Computed values

Calculations on InKO₂ (P6₃/mmc, No. 194) with SevenNet-0 (machine-learned potential) yield a formation energy per atom of -1.61 eV per atom.